Simulation summary

| formula | space group | system | method | remark | formation energy [eV] |
|---|---|---|---|---|---|
| Zn2V3MnO8 | C2/m | neutral Vac_O (site 3 of 3), 28 atoms per supercell, pure elements as reference | DFT-HSE06 | doubtful: it includes the strain energy of another functional's geometry | 4.92 |
| Sr3Zn8Ga3 | P-1 | neutral V_Sr (next to 4 Ga and 12 Zn), 28 atoms per supercell, pure elements as reference | DFT-HSE06 | doubtful: it includes the strain energy of another functional's geometry | 1.96 |
| TiVCSi | Pmm2 | neutral antisite vanadium on the Ti sublattice (12-fold site), 32 atoms per supercell, pure elements as reference | DFT (LDA) | doubtful: it includes the strain energy of another functional's geometry | 0.54 |
| Zr4NiSi4 | C2/m | neutral Si vacancy (9-fold site), 27-atom cell, from the pure elements | MACE-MPA-0 (machine-learned potential) | - | 2.60 |
| LaPdAuSn2 | P-1 | neutral La_Pd, 30 atoms per supercell, pure elements as reference | DFT-HSE06 | doubtful: it includes the strain energy of another functional's geometry | 3.20 |
| SrPdTe | P6_3/mmc | neutral V_Pd, 24 atoms per supercell, pure elements as reference | PET-OMat-S (machine-learned potential) | - | 0.18 |
| In2SnTe | I-42d | neutral In vacancy, 32-atom cell, from the pure elements | DFT-r2SCAN | doubtful | 1.45 |
| Mn4AuC2As | P-6m2 | neutral V_C, 32 atoms per supercell, pure elements as reference | DFT-PBEsol | - | 1.34 |
| Sc4CuC2Sb | P-6m2 | neutral V_C, 32 atoms per supercell, pure elements as reference | r2SCAN+SOC | - | 1.99 |
| Y3Sc2In2N7 | R3m | neutral H_i, 42 atoms per supercell, pure elements as reference | DFT-HSE06 | doubtful: it includes the strain energy of another functional's geometry | 1.25 |
| YAg5Al7 | C2 | neutral V_Ag (next to 4 Ag and 6 Al), 26 atoms per supercell, pure elements as reference | DFT-r2SCAN | - | 0.67 |
| Ga7P4AsSb2 | Cm | neutral Li_i, 28 atoms per supercell, pure elements as reference | SCAN | doubtful: it includes the strain energy of another functional's geometry | 0.43 |